Calculated properties

When TiSiO4 in Cmmm, No. 65 is calculated with GGA-PBE, the electron effective mass is 0.83 m0.

We ran MACE-MPA-0 (machine-learned potential) on Hf2ZrSn3N8 in P1, No. 1 and found that its G_VRH is 21.75 GPa, its E_Hill is 59.52 GPa, its polycrystalline Poisson's ratio ν (Hill average) is 0.368, its polycrystalline longitudinal elastic wave velocity vl is 3.859 km s⁻¹, its transverse wave speed cT in a polycrystalline solid is 1.763 km s⁻¹ and its Debye temperature from elastic constants is 237.1 K.

When InBN2 in P-6m2 is calculated with DFT-LDA, the atomic volume is 14 Å³ per atom.

We ran vdW-DF-cx on CaAuAs in P63/mmc, No. 194 ((10-10)-plane biaxial strain: +2%) (remark: without LO-TO splitting) and found that its highest phonon wavenumber at q = 0 (without LO–TO splitting) is 217 1/cm.